DFT results

Q: What does r2SCAN+rVV10 give for CsGdTeS (space group P-6m2)?
A: The nearest-neighbour Gd–S distance is 2.83 Å, the nearest-neighbour Gd–Te distance is 3.09 Å, the nearest-neighbour Cs–S distance is 3.52 Å and the nearest-neighbour Cs–Te distance is 3.72 Å.